DFT results

r2SCAN+D3(BJ) gives an As atom occupying a Se lattice site (site 2 of 7) in Hf2Zr2SSe7 in P3m1, #156 (site fraction 1/28) a calculated energy gap between occupied and unoccupied states of 0.000 eV and a calculated largest spacing between adjacent energy levels near the Fermi level of 0.320 eV.
HSEsol predicts that Cs2AuH5(100) surface in I4mm, #107 (12.4-Å-thick slab) has a calculated band gap of 2.36 eV.
hybrid DFT (HSE06) gives BaIn3Bi(100) surface in I4mm, #107 (7.3-Å-thick slab) (remark: doubtful: the cells may differ in a second way, such as a distortion that only some of them made, so their differences needn't come from the stated change) a D(E) averaged from about 0.2 eV below to about 0.2 eV above E_F of 0.376 states/eV per atom.
DFT (r2SCAN) gives Ni4Cu4Zn(001) surface in I4/mmm, #139 (3.6-Å-thick slab) an electron work function of 4.92 eV.
hybrid DFT (HSE06) predicts that LaCu2GaGe(100) surface in P4/nmm, #129 (8.4-Å-thick slab) has an electron work function of 4.01 eV.
hybrid DFT (HSE06) gives Ti6GeSi2(10-10) surface in P-62m, #189 (11.9-Å-thick slab) a calculated band gap of 0.00 eV.
DFT (PBEsol) predicts that BaIrCu(100) surface in C2/m, #12 (5.3-Å-thick slab) has a D(E) averaged from about 0.2 eV below to about 0.2 eV above E_F of 0.376 states/eV per atom.
DFT (r2SCAN) gives hcp Ca(0001) surface (16.0-Å-thick slab) a mean nearest-neighbour (NN) spacing of 3.914 Å, a slab thickness between the outermost nuclei of 12.89 Å and a shortest interatomic distance of 3.909 Å.
mBEEF predicts that NiRhAl4 in P4/mmm, #123 has a mean atomic volume of 15.5 Å³/atom.
DFT (LDA) predicts that the (110) surface of MgYNiCu in F-43m (4.6 Å film) has an electron work function of 2.52 eV.
DFT (LDA) gives the (001) surface of ZrGe3 in Cmcm (9.6 Å film) (remark: doubtful: it includes the strain energy of another functional's geometry) a specific surface energy of 1.30 J/m².
HSE06+D3 gives a sheet of ZrGeSeTe3 in Cmc21 (1 layer) a calculated E_g (direct) of 1.606 eV.